We ran DD-RSH-CAM on Si_Pb in ordered PbZr0.5Ti0.5O3 [R3m] (substitutional site 3a, coordination number 9 with O ligands, mean bond length at the site 2.77 Å) and found that its transition level ε(0/2+) measured from the VBM is 3.17 eV and its transition level ε(0/2+) measured down from the CBM is 1.21 eV.

When Mn on Zn's site in wurtzite ZnO [P63mc] (net spin 3 μB at charge +2 and 4 μB at charge +1) is calculated with HISS (remark: this method missed its lab check), the transition level ε(+/2+) measured from the VBM is 0.25 eV and the transition level ε(+/2+) measured down from the CBM is 3.21 eV.

When Fe_B in cubic BN (most stable geometry for each charge state) is calculated with r²SCAN (remark: not checked against measurements), the transition level ε(-/0) measured from the VBM is 2.83 eV, the pressure coefficient of the (0/-1) charge transition level with respect to the valence band edge is 3 meV/GPa and the shift per unit pressure of the (0/-1) trap depth measured from the conduction band edge, EC − ET is 1 meV/GPa.

When a bismuth dopant on an aluminum site in α-Al2O3 is calculated with HSE06 (remark: spin-orbit coupling matters here, and is left out; the host's gap may be too narrow), the transition level ε(+/2+) measured from the VBM is 2.49 eV, the transition level ε(+/2+) measured down from the CBM is 5.62 eV, the transition level ε(0/+) measured from the VBM is 2.78 eV and the transition level ε(0/+) measured down from the CBM is 5.33 eV.

We ran HSE06 on As on Si's site next to a vacancy of Si in diamond cubic Si [Fd-3m] (net spin 0 μB at charge +1 and 1 μB at charge 0) and found that its transition level ε(0/+) measured from the VBM is 0.20 eV and its transition level ε(0/+) measured down from the CBM is 0.94 eV.

We ran DD-RSH-CAM on H_i in cubic BAs (remark: not checked against measurements) and found that its transition level ε(0/+) measured from the VBM is 0.72 eV, its transition level ε(0/+) measured down from the CBM is 1.07 eV, its transition level ε(-/0) measured from the VBM is 0.97 eV and its transition level ε(-/0) measured down from the CBM is 0.82 eV.

We ran DD-RSH-CAM on Zn_Al in zincblende AlSb (remark: spin-orbit coupling matters here, and is left out; may be too deep; this method missed its lab check) and found that its transition level ε(-/0) measured from the VBM is 0.27 eV and its transition level ε(-/0) measured down from the CBM is 1.52 eV. When AlSb (F-43m) is measured, the defect level above the valence band is 33 meV (for Zn, acceptor, ionization energy).

We ran r2SCAN+rVV10 + spin-orbit coupling on a double selenium vacancy on neighbouring sites of one atomic plane in unsupported monolayer GaSe (remark: such values missed their lab check) and found that its transition level ε(+/2+) measured from the VBM is -0.22 eV, its transition level ε(+/2+) measured down from the CBM is 2.79 eV, its ε(+2/+1) vs. vacuum is -6.28 eV, its transition level ε(0/+) measured from the VBM is 0.18 eV, its transition level ε(0/+) measured down from the CBM is 2.39 eV and its ε(+1/0) vs. vacuum is -5.88 eV.

We ran DD-RSH-CAM on Si_i in As2Se3 [C2/m] (remark: a charge may not be stable; a lower state may be missing; this method missed its lab check) and found that its transition level ε(2+/4+) measured from the VBM is 0.05 eV and its transition level ε(2+/4+) measured down from the CBM is 0.89 eV.

We ran r²SCAN on Ga on N's site in wurtzite GaN [P63mc] (net spin 3 μB at charge +1 and 2 μB at charge 0) (remark: this method missed its lab check) and found that its transition level ε(0/+) measured from the VBM is 1.57 eV and its transition level ε(0/+) measured down from the CBM is 0.79 eV.

We ran r2SCAN+rVV10 on Ir on Pt's site in free-standing monolayer 1T-PtSe2 (remark: such values missed their lab check) and found that its transition level ε(0/+) measured from the VBM is -0.24 eV, its transition level ε(0/+) measured down from the CBM is 1.81 eV, its ε(+1/0) vs. vacuum is -6.19 eV, its transition level ε(-/0) measured from the VBM is 0.57 eV, its transition level ε(-/0) measured down from the CBM is 1.00 eV and its ε(0/-1) vs. vacuum is -5.38 eV.

When Li on Al's site next to interstitial H in wurtzite AlN [P63mc] (in its lowest form at each charge) is calculated with r²SCAN (remark: not checked against measurements), the transition level ε(-/0) measured from the VBM is 0.63 eV, the pressure coefficient of the (0/-1) charge transition level with respect to the valence band edge is -3 meV/GPa and the shift per unit pressure of the (0/-1) trap depth measured from the conduction band edge, EC − ET is 45 meV/GPa.

We ran G0W0@r2SCAN + r2SCAN+rVV10 relaxation energies on Ta_Al in ordered In0.75Al0.25As [P-43m] (chemically ordered alloy) (remark: spin-orbit coupling matters here, and is left out; less sure for a partly filled d or f shell; not converged with the cell's size; not checked against measurements) and found that its transition level ε(+/2+) measured from the VBM is 0.67 eV.

When Pt_i in beta-Si3N4 [P63/m] is calculated with r2SCAN with HSE06 band edges (remark: a lower state may be missing; spin-orbit coupling matters here, and is left out; less sure for a partly filled d or f shell; the host's gap may be too narrow), the transition level ε(+/2+) measured from the VBM is 1.10 eV, the transition level ε(+/2+) measured down from the CBM is 4.67 eV, the transition level ε(0/+) measured from the VBM is 1.89 eV, the transition level ε(0/+) measured down from the CBM is 3.88 eV, the transition level ε(2-/0) measured from the VBM is 4.01 eV and the transition level ε(2-/0) measured down from the CBM is 1.75 eV.

When La_Hf in ordered Hf0.5Zr0.5O2 [P-1] (chemically ordered alloy) is calculated with DD-RSH-CAM (remark: less sure for a partly filled d or f shell; this method missed its lab check), the transition level ε(-/+) measured from the VBM is 1.60 eV and the transition level ε(-/+) measured down from the CBM is 4.92 eV.

When Mg_Si in 4H-SiC (substitutional site 2a, coordination number 4 with C ligands, mean bond length at the site 1.88 Å) is calculated with HSE06 (remark: a lower state may be missing; the host's gap may be too narrow), the transition level ε(-/0) measured from the VBM is 0.70 eV, the transition level ε(-/0) measured down from the CBM is 2.44 eV, the transition level ε(2-/-) measured from the VBM is 1.20 eV and the transition level ε(2-/-) measured down from the CBM is 1.94 eV.

When the O-adatom defect on free-standing monolayer SnSe in the puckered phase is calculated with r2SCAN+rVV10 (remark: the same atoms are lower as another defect; a charge between them is left out, and may be lower; an unsure charge correction; such values missed their lab check), the transition level ε(0/2+) measured from the VBM is -0.24 eV, the transition level ε(0/2+) measured down from the CBM is 1.63 eV and the ε(+2/0) vs. vacuum is -4.89 eV.

We ran HSEsol on Co_Ge in Ge-I (most stable geometry for each charge state) and found that its transition level ε(2-/-) measured from the VBM is 0.29 eV, its pressure coefficient of the (-1/-2) charge transition level with respect to the valence band edge is 18 meV/GPa and its shift per unit pressure of the (-1/-2) trap depth measured from the conduction band edge, EC − ET is 31 meV/GPa. In the lab, Ge (Fd-3m) shows a defect level above the valence band of 0.25 eV (for Co, double acceptor, first ionization level).

When Ni on Ga's site in β-Ga2O3 [C2/m] (in its lowest form at each charge) is calculated with DD-r2SCAN (remark: not checked against measurements), the transition level ε(-/0) measured from the VBM is 2.15 eV, the pressure coefficient of the (0/-1) charge transition level with respect to the valence band edge is 31 meV/GPa and the shift per unit pressure of the (0/-1) trap depth measured from the conduction band edge, EC − ET is 14 meV/GPa.

When Al_Sn in rutile SnO2 [P42/mnm] (most stable geometry for each charge state) is calculated with HSEsol (remark: not checked against measurements), the transition level ε(-/0) measured from the VBM is 0.67 eV, the pressure coefficient of the (0/-1) charge transition level with respect to the valence band edge is -3 meV/GPa and the shift per unit pressure of the (0/-1) trap depth measured from the conduction band edge, EC − ET is 56 meV/GPa.

We ran HSE06 + a hydrogenic model with r2SCAN's band mass on Hf_Ge in rhombohedral GeTe (remark: spin-orbit coupling matters here, and is left out; less sure for a partly filled d or f shell; this method missed its lab check) and found that its transition level ε(+/2+) measured from the VBM is 0.73 eV, its transition level ε(+/2+) measured down from the CBM is 0.00 eV, its transition level ε(0/+) measured from the VBM is 0.73 eV and its transition level ε(0/+) measured down from the CBM is 0.00 eV.

When interstitial N inside the layer in free-standing monolayer WSi2N4 is calculated with rev-vdW-DF2 (remark: the same atoms are lower as another defect; such values missed their lab check), the transition level ε(0/+) measured from the VBM is -0.13 eV, the transition level ε(0/+) measured down from the CBM is 2.21 eV, the ε(+1/0) vs. vacuum is -5.48 eV, the transition level ε(-/0) measured from the VBM is 0.70 eV, the transition level ε(-/0) measured down from the CBM is 1.38 eV and the ε(0/-1) vs. vacuum is -4.65 eV.

We ran HSE06 on S_Si in zincblende Si0.5Ge0.5 [F-43m] (alloy with ordered site occupancies, energetically preferred defect structure taken separately for each charge) (remark: not checked against measurements) and found that its transition level ε(+/2+) measured from the VBM is 0.39 eV, its pressure coefficient of the (+2/+1) charge transition level with respect to the valence band edge is -1 meV/GPa and its shift per unit pressure of the (+2/+1) trap depth measured from the conduction band edge, EC − ET is -16 meV/GPa.

When a-SiOₓ with x = 1.5 and one extra Ga atom (average of the lowest-energy sites of the cells) is calculated with r²SCAN (remark: not checked against measurements; the glass is a bond-switching model), the transition level ε(0/+) measured from the VBM is 1.87 eV.